Within DFT-r2SCAN, AgCuSc2Te4 (silver copper scandium telluride) (R3m, rhombohedral) (temperature: 300) is found to have a κL along c at 300 K (r2SCAN-BTE) of 1.06 W/m·K.
Within DFT-r2SCAN, AuSbS2 (P21/c, monoclinic) is found to have a formation enthalpy of -0.21 eV/atom.